DFT results

SrY3Fe4O12 (space group Pm) by HSE => calculated E_gap 0.00 eV
C8H5ClN2O (space group P21/c, No. 14) by r2SCAN+rVV10 shifted to the HSE06 gap => absorption threshold for vertical transitions at α = 1 μm⁻¹ 3.28 eV, calculated onset energy in excess of the band gap E_g 0.08 eV, absorption threshold for vertical transitions at α = 10 μm⁻¹ 3.35 eV, linear absorption coefficient (direct transitions, 589 nm) 0.00 per μm, maximum theoretical PV efficiency for a 0.5-micrometer-thick absorber (direct absorption only) 2.4 %
AlCCo2La2 (space group Immm, No. 71) by r²SCAN (remark: With all its spins parallel, the crystal lies 13 meV per spin above this order in r2SCAN, which is far less than in the model. So its spins don't follow the model, and none of these values can be relied on) => average spin moment m_s per Co site including the moments it induces 0.46 Bohr magnetons
BCl4Na (space group I-42m, No. 121) by r²SCAN => volume 23.4 Å3/atom
Al3GaSc3 (space group Imm2, No. 44) by r²SCAN => electronic DOS at the Fermi energy 0.50 per eV per atom
Ba2IClF2 (space group P4mm) by r2SCAN+rVV10 shifted to the HSE06 gap => n(E ⊥ c) at 589 nm 1.82, refractive index for 589 nm light polarised parallel to the c-axis 1.80
La3PtN (space group Pnma) by r²SCAN => free-carrier plasma energy without interband screening 2.33 eV, minimum Drude plasma frequency over polarization directions 2.05 eV, lowest volume plasmon energy E_p 11.66 eV, Q_LSP (−ε′/ε″) at 633 nm 0.25, α_s (opaque sample) 48 %, daylight transmittance of a 10 nm film 43 %
Ba(VO)2(HSeO3)2(SeO3)2 (space group P21/c) by r2SCAN+U shifted to the HSE06 gap => long-wavelength refractive index 1.88, ion-clamped dielectric constant 3.54, optical constant n at 589 nm 1.92, long-wavelength birefringence 0.052, birefringence at a wavelength of 589 nm 0.055, V-number 37